Simulation summary

| compound | symmetry | case | functional | remark | E_surf [J m-2] |
|---|---|---|---|---|---|
| Cu4GaPd7 (10-10) surface | P-3m1 | film 3.7 angstroms in thickness | GAM | doubtful: it includes the strain energy of another functional's geometry | 1.34 |
| ordered Zr2CTe0.5Se0.5 (11-20) surface | P-6m2 | film 8.7 angstroms in thickness | HSEsol | doubtful: it includes the strain energy of another functional's geometry | 2.08 |
| Co5FeZr6 (010) surface | Cmmm | film 13.3 angstroms in thickness | HSE06 | doubtful: it includes the strain energy of another functional's geometry | 2.12 |
| Cd4HgS2Se3 | R3m | (11-20) surface, 6.4 Å film | PET-MAD-S 1.6+D3(BJ) (machine-learned potential) | - | 0.51 |
| Au2LaNi (001) surface | Cmcm | film 7.5 angstroms in thickness | PET-OMat-S (machine-learned potential) | - | 1.04 |
| D4 silver antimony telluride (110) surface | - | film 15.0 angstroms in thickness | r2SCAN+rVV10 | doubtful: it includes the strain energy of another functional's geometry | 0.43 |
| Pt2SnY2 (100) surface | P4/mbm | film 11.4 angstroms in thickness | N12 | doubtful: it includes the strain energy of another functional's geometry | 1.44 |
| Co2MoTi3 (101) surface | P4/mmm | film 5.7 angstroms in thickness | HISS | doubtful: it includes the strain energy of another functional's geometry | 2.88 |
| AlInSc (11-20) surface | P-6m2 | film 11.6 angstroms in thickness | WC | doubtful: it includes the strain energy of another functional's geometry | 1.01 |
| C2Mo2V (11-20) surface | R-3m | film 7.4 angstroms in thickness | HSE06 | doubtful: it includes the strain energy of another functional's geometry | 3.12 |
| Al5CuNi2 (11-20) surface | R3m | film 5.6 angstroms in thickness | PBEsol | - | 1.45 |
| As3Pd4Sr2 (100) surface | I-4m2 | film 4.3 angstroms in thickness | HSE06 | doubtful: it includes the strain energy of another functional's geometry | 1.02 |
| Mg3S5SeZn3 (010) surface | Cm | film 11.8 angstroms in thickness | r2SCAN | - | 0.61 |
| BrNaO2S (010) surface | P21/m | film 11.0 angstroms in thickness | r2SCAN | - | 0.12 |
| Bi2CuO4 | I4/mmm | (100) surface, 9.8 Å film | SevenNet-0 (machine-learned potential) | - | 0.60 |
| Sc2Se | Pnma | (100) surface, 3.6 Å film | LDA | doubtful: it includes the strain energy of another functional's geometry | 1.23 |
| Mo3Ta5 (010) surface | C2/m | film 6.4 angstroms in thickness | PBEsol | - | 3.52 |
| Sr2Au3Al6 | P-62m | (10-10) surface, 20.6 Å film | r2SCAN+SOC | doubtful: it includes the strain energy of another functional's geometry | 1.03 |
| Pd6SnTe2 (10-10) surface | P-62m | film 6.4 angstroms in thickness | PBEsol | - | 0.88 |
| gallium monoxide (GaO) | Immm | (100) surface plane, film 9.8 angstroms in thickness | PBEsol | - | 1.05 |
| CsPSSe2 | Immm | (110) surface, 17.0 Å film | r2SCAN+SOC | doubtful: it includes the strain energy of another functional's geometry | 0.08 |
| CoRh8 (001) surface | I4/mmm | film 7.5 angstroms in thickness | HSE06 | not the ground state; doubtful: it includes the strain energy of another functional's geometry | 2.21 |
| ZrNbRuC | P-6m2 | (11-20) surface, 4.7 Å film | r2SCAN+SOC | doubtful: it includes the strain energy of another functional's geometry | 2.36 |
| Ca3Pd2 (101) surface | P4/mbm | film 14.5 angstroms in thickness | vdW-DF-C09 | doubtful: it includes the strain energy of another functional's geometry | 1.15 |